Computed values

Calculations on interfacial W replacing Al in the CSL-matched interface of Al3Sc(111) with a two-layer graphene stack (one solute atom per 0.87 nm², matched at 3:16 surface cells, rotated by 30°, graphene strained by 1.8% and 1.8%) with r2SCAN+rVV10 (remark: not checked against measurements; an idealized interface, with no sites tried inside the graphene) yield a surface segregation energy of a substitutional solute from bulk Al3Sc onto the Al3Sc fracture surface (< 0 when bound) of 0.15 eV.